DFT results

The (112̄0) surface of C₃PZr₄ in R3̄m, No. 166 (5.1 Å thick) was studied in HSE06, where its electronic density of states near the Fermi level (within about 0.2 eV) equals 0.307 states/eV per atom.
The (001) surface of Ir₈Ni₃ in C2/m, No. 12 (9.3 Å thick) was studied in MS0, where its electronic density of states near the Fermi level (within about 0.2 eV) equals 1.565 states/eV per atom.
Within PBEsol, a (001) surface slab of MoTa (film thickness ~11 Å, {110}-oriented with respect to the parent cubic axes, Nb in place of the outermost Ta) is found to have an electronic density of states near the Fermi level (within about 0.2 eV) of 0.761 states/eV per atom.
Within r2SCAN+SOC, the (11-20) surface of ScAuGa in P63/mmc (6.6 Å film) (remark: doubtful) is found to have an electronic density of states near the Fermi level (within about 0.2 eV) of 0.741 states/eV per atom.
Within PBEsol, the (010) surface of Bi₃Se₃Te in P2₁/m, No. 11 (10.1 Å thick) is found to have an electronic density of states near the Fermi level (within about 0.2 eV) of 0.242 states/eV per atom.
Within LDA, HfRhPtIn in I-4m2 is found to have an electronic density of states near the Fermi level (within about 0.2 eV) of 0.412 states/eV per atom and a mean magnitude of the group velocity on the Fermi surface of 2.555 10⁵ m/s.
Ta5W4Al in P4/mmm was studied in r²SCAN, where its electronic density of states near the Fermi level (within about 0.2 eV) equals 0.537 states/eV per atom.
The (311) surface of Pt (7.1 Å thick) was studied in LDA, where its electronic density of states near the Fermi level (within about 0.2 eV) equals 1.719 states/eV per atom.
The (110) surface of Ti3NbRu4 in P4/mmm (10.8 Å film) was studied in r²SCAN, where its electronic density of states near the Fermi level (within about 0.2 eV) equals 0.640 states/eV per atom.
Within r2SCAN+D3(BJ), the (100) surface of MoNb₈V₂ in C2/m, No. 12 (15.1 Å thick) is found to have an electronic density of states near the Fermi level (within about 0.2 eV) of 1.264 states/eV per atom.
Within PBEsol, half-Heusler RuSbZr is found to have an electronic density of states near the Fermi level (within about 0.2 eV) of 1.369 states/eV per atom and a mean magnitude of the group velocity on the Fermi surface of 2.773 10⁵ m/s.
The (101) surface of AuIrSn₄ in P4/mmm, No. 123 (15.0 Å thick) was studied in r2SCAN+SOC, where its electronic density of states near the Fermi level (within about 0.2 eV) equals 0.395 states/eV per atom.
Within r²SCAN, P₂PdW in P6₃/mmc, No. 194 (remark: doubtful) is found to have an electronic density of states near the Fermi level (within about 0.2 eV) of 0.249 states/eV per atom.
Within OFR2, a (010) surface slab of PdZn₅ (≈12 Å thick, Zn → In substitution at the outermost Zn sites) is found to have an electronic density of states near the Fermi level (within about 0.2 eV) of 0.285 states/eV per atom.
The (010) surface of NbNiRh in Amm2, No. 38 (3.6 Å thick) was studied in HSEsol, where its electronic density of states near the Fermi level (within about 0.2 eV) equals 0.457 states/eV per atom.
Within r²SCAN, the (010) surface of Al₃Sr₂Zn in Cm, No. 8 (9.4 Å thick) is found to have an electronic density of states near the Fermi level (within about 0.2 eV) of 0.666 states/eV per atom.